Relaxed structures from a DFT study of a free-standing 0.63 nm diameter [0001] nanowire of Pd2Al3 (P-3m1); 10 atoms per repeat

They can include metastable forms, forms that only their symmetry keeps from distorting, and reference structures, such as a clean host or a free molecule. Many lattices were held, and may come from another functional.

A wire (6 Al and 4 Pd atoms), relaxed in PBEsol:
10
Lattice="5.1589 0 0 0 16.1 0 0 -8.05 13.943" pbc="T F F"
Al 0.169 4.187 4.738
Al 3.283 6.065 5.613
Pd 0.802 6.216 5.734
Pd 0.837 2.252 5.948
Al 3.346 2.434 6.053
Al 1.675 4.422 7.201
Pd 4.236 4.584 7.295
Al 0.169 2.171 8.229
Al 3.283 3.868 9.418
Pd 0.802 4.048 9.488

A wire (6 Al and 4 Pd atoms), relaxed in r2SCAN:
10
Lattice="5.1589 0 0 0 16.1 0 0 -8.05 13.943" pbc="T F F"
Al 0.173 4.186 4.756
Al 3.278 6.063 5.612
Pd 0.804 6.224 5.726
Pd 0.844 2.233 5.937
Al 3.357 2.43 6.051
Al 1.671 4.421 7.2
Pd 4.223 4.594 7.3
Al 0.173 2.187 8.219
Al 3.278 3.866 9.416
Pd 0.804 4.045 9.499
